DFT results

Ru on Ag's site at the 1/2⟨110⟩ edge dislocation in Ag (Fm-3m) (Burgers vector 1/2⟨110⟩, line along ⟨112⟩, glide plane (111), one defect per 9.9 Å of line) was studied in DFT (PBEsol), where its distance from Ru to its nearest atom (in the bulk) equals 2.83 Å and its Löwdin charge of Ru (in the bulk) equals -0.36 e.
Within r2SCAN meta-GGA, an Ru atom dissolved interstitially in amorphous MgAl₂O₄ (charge -1 e, most stable site in each amorphous cell, cell-averaged) (remark: this method missed its lab check; a learned potential made the glass) is found to have a distance from Ru to its nearest atom of 2.12 Å.